DFT results

- ZnCdW₂O₆ (R32, no. 155), (0001) in-plane biaxial strain of -1.5%: DFT (PBEsol) strain normal to the (0001) plane 2.893 %
- Ge₂SSe, 2D form: WC (remark: without LO-TO splitting) top optical phonon 320 cm-1
- Sn₃CGe₂ (Cm, no. 8): r2SCAN meta-GGA density of states within about 0.4 eV of the Fermi level 0.118 states/eV per atom
- PbGeSi₂O₈ (P3m1, no. 156): r2SCAN meta-GGA density 3.094 g/cm³, mean distance to the nearest neighbour 1.675 Å, lattice constant a 5.459 Å, lattice constant c 9.648 Å, mean distance from the Pb site to its 4 nearest neighbours 1.980 Å
- Hf₂Ni₂GeSi (Pmn2₁, no. 31): MACE-MPA-0 (machine-learned potential) energy of formation -0.82 eV/atom
- NbWMo2S8 (Pmm2): r2SCAN meta-GGA density of states within about 0.4 eV of the Fermi level 0.212 states/eV per atom
- cubic perovskite yttrium orthoaluminate, at 7.5 GPa: DFT (PBE) hole mass (harmonic mean over directions) 0.734 m_e
- Pb4S2TeSe (Pm): r²SCAN+rVV10 calculated band gap 0.53 eV